Computed values

Calculations on B-Ta2O5 with GW (G0W0 from r²SCAN) yield a theoretical widest gap near the Fermi level of 4.654 eV and a theoretical gap between filled and empty levels of 4.654 eV. In experiments on Ta2O5 (phase not stated), the band gap is 3.9 eV. With r²SCAN, we obtain for Ti-site vanadium in Ti6Rh7Al16 (Fm-3m) (1-in-6 replacement) a lattice constant a of 12.03 Å, a mean distance from the doped site to its 16 nearest neighbours of 3.070 Å and a change in volume per atom of -0.479 %.